First-principles data

MgBeHg4S6 (space group Cm)
functional: optPBE-vdW
formation energy: -0.6 eV atom⁻¹